Calculated properties

Q: What does DFT-r2SCAN give for an O vacancy with added F near the interface of SiO2 on the polar faces of Al0.25Ga0.75N (Al0.25Ga0.75N(0001) metal face/a-SiO2 interface 1, 1.0 Å into the SiO2) (remark: one site in one model; a metastable level in HSE06; the same calculation in HSE06 missed its lab check)?
A: The trap energy E_T − E_V for the 0/-1 transition, with respect to the Al0.25Ga0.75N valence band is 2.75 eV.

Task: estimate the DFT-HSE06 result for an N dangling bond (backed by two Ga and one Al) with added F near the interface of Si3N4 on the polar faces of Al0.25Ga0.75N (1.1 Å into the Al0.25Ga0.75N from interface 2, the N face, (000-1), of Al0.25Ga0.75N against Si3N4) (remark: one site in one model; a metastable level; a lower structure may be missing; involves a charge at which the stack's own anions bond to each other; the carrier is trapped on other atoms nearby; this method missed its lab check).
Answer: trap energy E_T − E_V for the +4/+2 transition, with respect to the Al0.25Ga0.75N valence band 0.91 eV, trap energy E_T − E_V for the +2/+1 transition, with respect to the Al0.25Ga0.75N valence band 1.80 eV and trap energy E_T − E_V for the +2/0 transition, with respect to the Al0.25Ga0.75N valence band 1.57 eV

Task: estimate the TASK result for the V_N + 2F defect close to the Al2O3/Al0.25Ga0.75N(0001) interface (d = 1.5 Å into Al0.25Ga0.75N, interface 1: Ga-polar Al0.25Ga0.75N(0001)/Al2O3) (remark: one site in one model; one charge is only metastable; includes a wider rearrangement of the stack; the defect moves or rebonds away from this site; the same calculation in HSE06 missed its lab check).
Answer: trap energy E_T − E_V for the +2/+1 transition, with respect to the Al0.25Ga0.75N valence band -0.64 eV